DFT results

crystal; space group; system; theory; average DOS within approximately ±0.2 eV of the Fermi level [states/eV per atom]; avg. Fermi velocity vF [10⁵ m/s]
Ta2VMn; P2/m, No. 10; +1% equibiaxial strain in (001); SCAN; 0.926; 3.906